{"compound": "ScAl4P3Se3", "space_group": "Pmm2", "method": "r²SCAN+D3(BJ)-ATM", "average electron effective mass [m0]": 0.60}
{"compound": "NaRb2TlCl6", "space_group": "R-3", "method": "r²SCAN", "mean atomic volume [A^3/atom]": 29.3}
{"compound": "SrCd3O4", "space_group": "Pm-3m, No. 221", "method": "WC", "DOS within ~0.2 eV of EF [states/eV per atom]": 0.160}
{"compound": "NaK2F3", "space_group": "I4/mmm", "method": "PET-MAD-S 1.6 (machine-learned potential)", "G_VRH [GPa]": 20.65, "E_VRH [GPa]": 52.18, "elastic tensor component C11 [GPa]": 63.00, "elastic tensor component C12 [GPa]": 32.94, "elastic tensor component C13 [GPa]": 14.24, "elastic tensor component C33 [GPa]": 81.80}
{"compound": "SrP2O6", "space_group": "P-31m, No. 162", "method": "GGA-PBEsol", "elastic tensor component C33 [GPa]": 211.6, "elastic tensor component C44 [GPa]": 56.97, "Hill-averaged Poisson ratio": 0.261, "aggregate compressional wave velocity VP [km s⁻¹]": 8.004, "vt (polycrystal) [km s⁻¹]": 4.551, "θD from elastic constants [K]": 680.4}
{"compound": "TaMo2Mn", "space_group": "Immm, No. 71", "method": "r²SCAN", "remark": "without LO-TO splitting", "highest-frequency Γ mode without LO–TO splitting [cm-1]": 265}
{"compound": "CsRb5Au2Br4", "space_group": "C2/m", "system": "-1.5% biaxial strain in the (001) plane", "method": "r²SCAN", "longest center-to-vertex distance in the Rb coordination polyhedron [angstrom]": 3.507, "out-of-plane strain normal to (001) [%]": 1.796}
{"compound": "AuTe2S", "space_group": "Cm, No. 8", "method": "vdW-DF3-opt2", "calculated bandgap energy [eV]": 0.00}